Formula & System & Functional & Remark & Result \\
\hline
CCH₂CHC on Rh(211) & - & RPBE//rev-vdW-DF2 & the same calculation in rev-vdW-DF2 missed its lab check & formation energy (reference species: CH₄(g), H₂(g)) 5.05 eV \\
interstitial H near the interface of HfO2 on Si(001) & 0.6 Å into the Si from interface 1, the upper (001) face of Si against HfO2, bonded to 1 O at charge +1, bonded to 1 Hf + 1 Si at charge -1, Fermi level at the VBM of Si, against H2 molecules & HSE06 & one site in one model; its depth differs with its charge; not checked against measurements & E_f (q = +1) -0.96 eV \\
CH₃CH adsorbate on Si-terminated RhSi(011) with the MnP structure (lattice axes b < a < c) & - & rev-vdW-DF2 & this method missed its lab check & formation energy (reference species: CH₄(g), H₂(g)) 1.43 eV \\
Ru_ad on hcp Ru(11-20) & in a larger cell of 160 sites, ideal cut & PBEsol & not checked against measurements; uses lower magnetic states in which it wasn't relaxed; this ideal face wouldn't be stable in equilibrium & E_f (relative to bulk) 0.19 eV \\
interstitial H₂ molecule in amorphous In-Ga-Zn oxide (In:Ga:Zn = 2:1:2) & mean over sites beside voids, Fermi level at the conduction band minimum, against H2 gas & HISS & a learned potential made the glass; not checked against measurements & formation energy of the 0 charge state without dissociation of H₂ 0.19 eV \\
substitutional nitrogen impurity (N_O) in amorphous InGaZnO₄ prepared by melt quenching at 270 K/ps & at an O site originally bonded to Ga at 1.83 Å, Ga at 1.99 Å, In at 2.21 Å, In at 2.45 Å, Fermi level at the conduction band minimum, against ½N2 and ½O2 & r2SCAN & a learned potential made the glass; not checked against measurements, and a related check on crystals missed; a single hole may be bound too weakly; one site in one model; may include the glass's own relaxation & E_f (q = 0) 4.77 eV \\
Cl interstitial in amorphous Ga-Zn-O (Ga:Zn = 1:1) & at a site where it rests at charge -1 as a chloride ion, with Cl bonded to Zn at 2.19 Å, Zn at 2.84 Å, Fermi level at the conduction band minimum, against ½Cl2 & HSE06 & a learned potential made the glass; not checked against measurements; one site in one model; includes a lasting rearrangement of the glass & E_f (q = -1) -1.90 eV \\
NiHCl on Ni(111) & - & r²SCAN+rVV10//rev-vdW-DF2 & the same calculation in rev-vdW-DF2 missed its lab check & E_f relative to Ni(s) and HCl(g) -1.22 eV \\
an interstitial O2 molecule in amorphous Ga-Zn oxide (Ga:Zn = 1:2) & at a site beside a void where it rests at charge 0 as a triplet O2 molecule, with O bonded to no metal, and O bonded to no metal, Fermi level at the conduction band minimum, against O2 gas & r2SCAN & a learned potential made the glass; not checked against measurements, and a related check on crystals missed; without dispersion; one site in one model & E_f (q = 0) -0.11 eV; E_f (q = -1) -0.45 eV \\
CH2CN adsorbed on Si-terminated CoSi2(111) & - & rev-vdW-DF2 & this method missed its lab check & E_form (ref. CH₄(g), NH₃(g), H₂(g)) 3.04 eV \\
N dopant at the O site of amorphous In-Ga-O with cation ratio In:Ga = 3:1 & at an O site originally bonded to Ga at 1.82 Å, In at 2.23 Å, In at 2.24 Å, Fermi level at the conduction band minimum, against ½N2 and ½O2 & r2SCAN & a learned potential made the glass; not checked against measurements, and a related check on crystals missed; a single hole may be bound too weakly; one site in one model & E_f (q = 0) 4.42 eV \\
one added water molecule (whole or as two hydroxyls) in amorphous Ga-Zn oxide (Ga:Zn = 2:1) & at a site beside a void where it rests at charge 0 as two hydroxyls, with O bonded to Zn at 1.99 Å, Zn at 2.00 Å, Zn at 2.18 Å, and O bonded to Zn at 2.01 Å, Zn at 2.04 Å, Ga at 2.12 Å, Fermi level at the conduction band minimum, against water vapour & HSE06 & a learned potential made the glass; not checked against measurements, and a related check on crystals missed; without dispersion; one site in one model & E_f (q = 0) -1.53 eV \\
Cl_O defect in a-In-Ga-Zn-O with a cation ratio of In:Ga:Zn = 1:2:1 & at an O site originally bonded to Zn at 1.99 Å, In at 2.16 Å, Ga at 2.18 Å, In at 2.23 Å, Fermi level at the conduction band minimum, against ½Cl2 and ½O2 & HSE06 & a learned potential made the glass; not checked against measurements; one site in one model & E_f (q = +1) 2.00 eV \\
H_i near the interface of Si₀.₇₅Ge₀.₂₅ pseudomorphically grown on Si(001) & 4.1 Å into the Si0.75Ge0.25 from interface 1, bonded to 1 Ge + 1 Si at charge +1, bonded to 1 Si at charge -1, Fermi level at the VBM of Si0.75Ge0.25, against H2 molecules & r2SCAN & one site in one model; not checked against measurements & E_f (q = +1) 1.29 eV; E_f (q = 0) 1.67 eV; E_f (q = -1) 1.78 eV \\
atomic B adsorbed on Si-terminated tetragonal WSi2(112) & - & RPBE//rev-vdW-DF2 & the same calculation in rev-vdW-DF2 missed its lab check; an adsorbed atom has sunk below the surface & formation energy (reference species: BH₃(g), H₂(g)) -0.21 eV \\
H interstitial in amorphous Ga-Zn-O (Ga:Zn = 5:1) & mean over 23 sites with 2 Ga around the hydroxyl's O, Fermi level at the conduction band minimum, against ½H2 & HSE06 & a learned potential made the glass; not checked against measurements & E_f (q = +1) 0.04 eV \\
Cl_O defect in a-In-Ga-Zn-O with a cation ratio of In:Ga:Zn = 2:1:1 & at an O site originally bonded to Ga at 1.84 Å, Zn at 1.86 Å, In at 2.14 Å, Fermi level at the conduction band minimum, against ½Cl2 and ½O2 & HSE06 & a learned potential made the glass; not checked against measurements; one site in one model; includes a lasting rearrangement of the glass & E_f (q = +1) 1.06 eV \\
CH3CH2CH2CH2 adsorbed on Si-terminated NbSi2(10-12) & - & r²SCAN+rVV10//rev-vdW-DF2 & the same calculation in rev-vdW-DF2 missed its lab check & formation energy (reference species: CH₄(g), H₂(g)) 1.84 eV \\
interstitial O₂ molecule in amorphous In-Ga-Zn oxide (In:Ga:Zn = 2:1:3) & at a site beside a void where it rests at charge 0 as a triplet O2 molecule, with O bonded to Zn at 2.29 Å, and O bonded to In at 2.55 Å, Fermi level at the conduction band minimum, against O2 gas & HISS & a learned potential made the glass; not checked against measurements, and a related check on crystals missed; without dispersion; one site in one model & E_f (q = 0) 2.51 eV; E_f (q = -1) 0.89 eV \\
C occupying one Si site near the interface between (1-100)-oriented 4H-SiC and its SiO₂ overlayer & 2.8 Å into the 4H-SiC from interface 1, at a site bonded to 4 C, Fermi level at the VBM of 4H-SiC, against graphite and Si & HISS & one site in one model; not converged with the cell's size; not checked against measurements & E_f (q = -2) 12.21 eV \\
O interstitial in amorphous In-Zn-O (In:Zn = 2:1) & at a site where it rests at charge 0 as a peroxide ion, with O bonded to In at 2.07 Å, In at 2.37 Å, and O bonded to Zn at 2.02 Å, In at 2.26 Å, In at 2.28 Å, Fermi level at the conduction band minimum, against ½O2 & HSE06 (relaxed in HSE06) & a learned potential made the glass; not checked against measurements, and a related check on crystals missed; one site in one model; includes a lasting rearrangement of the glass & E_f (q = -1) 0.40 eV; E_f (q = -2) -0.66 eV \\
CH3CH2CH2 adsorbed on Pt(111) & - & RPBE//rev-vdW-DF2 & the same calculation in rev-vdW-DF2 missed its lab check & formation energy (reference species: CH₄(g), H₂(g)) 2.36 eV \\
SiF₃ adsorbed on Ir(211) with an Si precoverage of 16.4 nm⁻² & 1.09 nm² cell & optB88-vdW//rev-vdW-DF2 & the same calculation in rev-vdW-DF2 missed its lab check on clean surfaces; the surface itself rearranges; the layer rearranges into a lower form than its reference; the layer is metastable & E_form (ref. HF(g), SiH₄(g), H₂(g)) -4.84 eV; adsorption energy penalty vs. the clean surface (positive = weaker binding) 0.57 eV \\
interstitial F in amorphous In-Ga-Zn oxide (In:Ga:Zn = 10:1:1) & mean over 3 sites with 3 In around the defect's anion, Fermi level at the conduction band minimum, against ½F2 & HSE06 & a learned potential made the glass; not checked against measurements & E_f (q = -1) -2.69 eV \\
adsorbed H atom on the Si-terminated tetragonal MoSi₂(112) surface precovered with 7.3 Si atoms/nm² & 1.24 nm² cell & rev-vdW-DF2 & this method missed its lab check on clean surfaces; the surface itself rearranges; the layer rearranges into a lower form than its reference; the search may have missed a lower arrangement of the layer & ΔEf (vs. H₂(g)) -0.42 eV; adsorption energy penalty vs. the clean surface (positive = weaker binding) 0.10 eV \\
cyclo[C(CH₂CH₃)(Si)CHCHCHCH]* on Si-terminated IrSi(011) (lattice axes b < a < c) & - & RPBE//rev-vdW-DF2 & the same calculation in rev-vdW-DF2 missed its lab check & E_form (ref. CH₄(g), SiH₄(g), H₂(g)) 7.50 eV \\
Si(CH₃)₂(OH) on Mo(110) & - & optB88-vdW//rev-vdW-DF2 & the same calculation in rev-vdW-DF2 missed its lab check & reaction energy of formation from gaseous CH₄, SiH₄, H₂O and H₂ -1.90 eV \\
Ru(Me-amd)2 adsorbed on Ru/Si-terminated CsCl-type RuSi(110) & Me-amd: N,N'-dimethylacetamidinate & optB88-vdW//rev-vdW-DF2 & the same calculation in rev-vdW-DF2 missed its lab check & E_form using solid Ru and CH₄, NH₃ and H₂ gases as references 6.86 eV \\
interstitial H near the interface of Si3N4 on Si(001) & 0.3 Å into the Si from interface 2, bonded to 1 N at charge +1, bonded to 1 N at charge -1, Fermi level at the VBM of Si, against H2 molecules & r2SCAN & one site in one model; the H stays a proton, with its electrons on the stack's own atoms; not checked against measurements & E_f (q = 0) 0.49 eV; E_f (q = -1) 1.46 eV \\
Al(N(CH3)2)(acac) adsorbed on Al/Sc-terminated Al3Sc(111) & acac: acetylacetonate & rev-vdW-DF2 & this method missed its lab check & formation energy relative to Al(s), CH₄(g), H₂O(g), NH₃(g) and H₂(g) 3.60 eV \\
Cl_i in a-In-Ga-Zn-O (In:Ga:Zn = 3:2:1) & at a site where it rests at charge -1 as a chloride ion, with Cl bonded to In at 2.56 Å, Zn at 2.64 Å, In at 2.94 Å, Fermi level at the conduction band minimum, against ½Cl2 & r2SCAN & a learned potential made the glass; not checked against measurements; one site in one model & E_f (q = -1) -0.79 eV \\
PO adsorbed on Si-terminated TaSi2(10-12) & - & RPBE//rev-vdW-DF2 & the same calculation in rev-vdW-DF2 missed its lab check; some starts fell apart, so it may be short-lived & E_form (ref. H₂O(g), PH₃(g), H₂(g)) -0.50 eV \\